Calculated properties

[DFT-r2SCAN] Sr₂AgSi₃ in Fmmm, orthorhombic: elastic stiffness constant C11 = 162 GPa, elastic stiffness constant C12 = 23.0 GPa, elastic stiffness constant C13 = 36.4 GPa, elastic stiffness constant C22 = 95.4 GPa, elastic stiffness constant C23 = 21.7 GPa, elastic stiffness constant C33 = 164 GPa
[r2SCAN+rVV10] BaBi2 in P21/m: elastic stiffness constant C11 = 54.3 GPa, elastic stiffness constant C12 = 25.1 GPa, elastic stiffness constant C13 = 21.4 GPa, elastic stiffness constant C22 = 64.0 GPa, elastic stiffness constant C23 = 20.0 GPa, elastic stiffness constant C33 = 39.8 GPa
[DFT-r2SCAN] Ca₂Rh₃PdAs₄ in P4̄m2, tetragonal: elastic stiffness constant C11 = 154 GPa, elastic stiffness constant C12 = 86.6 GPa, elastic stiffness constant C13 = 112 GPa, elastic stiffness constant C33 = 161 GPa, elastic stiffness constant C44 = 35.2 GPa, elastic stiffness constant C66 = 5.9 GPa
[DFT-r2SCAN] LiSn in P2/m, monoclinic: elastic stiffness constant C46 = -0.7 GPa
[DFT-r2SCAN] AgGa6Al12 in R-3: elastic stiffness constant C15 = -4.3 GPa
[r2SCAN+rVV10] K₂HgS₂ in Pbcm, orthorhombic: elastic stiffness constant C44 = 11.0 GPa, elastic stiffness constant C55 = 8.1 GPa, elastic stiffness constant C66 = 8.1 GPa
[DFT-r2SCAN] Fe₅Ge in P3̄m1, trigonal: elastic stiffness constant C11 = 273 GPa, elastic stiffness constant C12 = 124 GPa, elastic stiffness constant C13 = 82.2 GPa, elastic stiffness constant C33 = 362 GPa, elastic stiffness constant C44 = 42.7 GPa, elastic stiffness constant C14 = -48.0 GPa
[DFT-r2SCAN] ErNiSi₃ in Cmmm, orthorhombic: elastic stiffness constant C44 = 89.2 GPa, elastic stiffness constant C55 = 80.8 GPa, elastic stiffness constant C66 = 104 GPa
[DFT-r2SCAN] Y12ScC7 in R-3: elastic stiffness constant C11 = 139 GPa, elastic stiffness constant C12 = 44.0 GPa, elastic stiffness constant C13 = 37.0 GPa, elastic stiffness constant C33 = 152 GPa, elastic stiffness constant C44 = 49.6 GPa, elastic stiffness constant C14 = -4.6 GPa
[DFT-r2SCAN] YSc₃S₄ in Cmmm, orthorhombic: elastic stiffness constant C44 = 35.1 GPa, elastic stiffness constant C55 = 109 GPa, elastic stiffness constant C66 = 34.5 GPa
[DFT-r2SCAN] YPS in Pnma, orthorhombic: elastic stiffness constant C11 = 184 GPa, elastic stiffness constant C12 = 17.9 GPa, elastic stiffness constant C13 = 49.0 GPa, elastic stiffness constant C22 = 210 GPa, elastic stiffness constant C23 = 39.9 GPa, elastic stiffness constant C33 = 162 GPa
[DFT-r2SCAN] Cs₂Al₂O(PO₄)₂ in P1̄, triclinic: elastic stiffness constant C11 = 70.9 GPa, elastic stiffness constant C12 = 9.4 GPa, elastic stiffness constant C13 = 18.9 GPa, elastic stiffness constant C22 = 103 GPa, elastic stiffness constant C23 = 18.2 GPa, elastic stiffness constant C33 = 38.5 GPa
[DFT-r2SCAN] monoclinic zirconium dioxide in P2₁/c, monoclinic: elastic stiffness constant C46 = -9.9 GPa
[r2SCAN+rVV10] CsEr6CI12 in R-3: elastic stiffness constant C11 = 41.0 GPa, elastic stiffness constant C12 = 11.4 GPa, elastic stiffness constant C13 = 13.6 GPa, elastic stiffness constant C33 = 47.2 GPa, elastic stiffness constant C44 = 17.2 GPa, elastic stiffness constant C14 = 1.5 GPa
[r2SCAN+rVV10] BiIn₃S₄ in Cc, monoclinic: elastic stiffness constant C44 = 11.5 GPa, elastic stiffness constant C55 = 17.8 GPa, elastic stiffness constant C66 = 18.2 GPa, elastic stiffness constant C15 = 0.8 GPa, elastic stiffness constant C25 = -5.4 GPa, elastic stiffness constant C35 = -8.0 GPa
[DFT-r2SCAN] ErIrSi in Pnma, orthorhombic: elastic stiffness constant C44 = 114 GPa, elastic stiffness constant C55 = 93.9 GPa, elastic stiffness constant C66 = 96.9 GPa
[r2SCAN+rVV10] Sr₂GeS₄ in P2₁/m, monoclinic: elastic stiffness constant C46 = -4.3 GPa
[r2SCAN+rVV10] Pt₂IrO₆ in C2/m, monoclinic: elastic stiffness constant C11 = 164 GPa, elastic stiffness constant C12 = 90.9 GPa, elastic stiffness constant C13 = 113 GPa, elastic stiffness constant C22 = 387 GPa, elastic stiffness constant C23 = 74.8 GPa, elastic stiffness constant C33 = 144 GPa
[DFT-r2SCAN] Sc2Ti3Si4 in P21/c: elastic stiffness constant C11 = 245 GPa, elastic stiffness constant C12 = 82.1 GPa, elastic stiffness constant C13 = 64.0 GPa, elastic stiffness constant C22 = 242 GPa, elastic stiffness constant C23 = 64.5 GPa, elastic stiffness constant C33 = 257 GPa
[r2SCAN+U] Sr₂CrTaO₆ in Fm3̄m, cubic: elastic stiffness constant C11 = 361 GPa, elastic stiffness constant C12 = 93.1 GPa, elastic stiffness constant C44 = 104 GPa
[DFT-r2SCAN] CaY₂Pd₃ in P4/mmm, tetragonal: elastic stiffness constant C11 = 126 GPa, elastic stiffness constant C12 = 52.8 GPa, elastic stiffness constant C13 = 49.5 GPa, elastic stiffness constant C33 = 119 GPa, elastic stiffness constant C44 = 26.1 GPa, elastic stiffness constant C66 = 29.9 GPa
[DFT-r2SCAN] BiAlRhO₆ in P3̄1c, trigonal: elastic stiffness constant C11 = 307 GPa, elastic stiffness constant C12 = 107 GPa, elastic stiffness constant C13 = 97.3 GPa, elastic stiffness constant C33 = 183 GPa, elastic stiffness constant C44 = 112 GPa, elastic stiffness constant C15 = 10.0 GPa
[DFT-r2SCAN] MgRh₄Zn₂Ga in P4/mmm, tetragonal: elastic stiffness constant C11 = 309 GPa, elastic stiffness constant C12 = 100 GPa, elastic stiffness constant C13 = 133 GPa, elastic stiffness constant C33 = 262 GPa, elastic stiffness constant C44 = 103 GPa, elastic stiffness constant C66 = 68.4 GPa
[DFT-r2SCAN] HfTiSi in P-62m: elastic stiffness constant C11 = 286 GPa, elastic stiffness constant C12 = 75.8 GPa, elastic stiffness constant C13 = 109 GPa, elastic stiffness constant C33 = 207 GPa, elastic stiffness constant C44 = 119 GPa
[DFT-r2SCAN] strontium metavanadate in C2/c, monoclinic: elastic stiffness constant C46 = -2.9 GPa
[r2SCAN+rVV10] C₁₅H₃₀O₄ in P1, triclinic: elastic stiffness constant C24 = 4.0 GPa, elastic stiffness constant C25 = 2.8 GPa, elastic stiffness constant C26 = 0.1 GPa, elastic stiffness constant C34 = 2.2 GPa, elastic stiffness constant C35 = -2.2 GPa, elastic stiffness constant C36 = 4.3 GPa
[r2SCAN+rVV10] AgInSeS in Cc, monoclinic: elastic stiffness constant C11 = 73.2 GPa, elastic stiffness constant C12 = 35.6 GPa, elastic stiffness constant C13 = 45.4 GPa, elastic stiffness constant C22 = 78.0 GPa, elastic stiffness constant C23 = 48.7 GPa, elastic stiffness constant C33 = 59.7 GPa
[DFT-r2SCAN] FeCo2Ga3 in P4/mmm: elastic stiffness constant C11 = 269 GPa, elastic stiffness constant C12 = 98.9 GPa, elastic stiffness constant C13 = 118 GPa, elastic stiffness constant C33 = 197 GPa, elastic stiffness constant C44 = 90.3 GPa, elastic stiffness constant C66 = 106 GPa
[DFT-r2SCAN] Li₃Pb in Fm3̄m, cubic: elastic stiffness constant C11 = 35.4 GPa, elastic stiffness constant C12 = 23.4 GPa, elastic stiffness constant C44 = 33.8 GPa
[r2SCAN+rVV10] InAs2Se6 in C2/c: elastic stiffness constant C46 = 4.3 GPa
[DFT-r2SCAN] V4Mo3Mn in P4/mmm: elastic stiffness constant C11 = 336 GPa, elastic stiffness constant C12 = 94.7 GPa, elastic stiffness constant C13 = 99.8 GPa, elastic stiffness constant C33 = 339 GPa, elastic stiffness constant C44 = 56.6 GPa, elastic stiffness constant C66 = 60.5 GPa
[r2SCAN+rVV10] C₁₀H₁₂CdN₄O₄ in P1̄, triclinic: elastic stiffness constant C24 = -0.7 GPa, elastic stiffness constant C25 = -1.0 GPa, elastic stiffness constant C26 = -1.7 GPa, elastic stiffness constant C34 = 14.0 GPa, elastic stiffness constant C35 = -7.4 GPa, elastic stiffness constant C36 = 1.2 GPa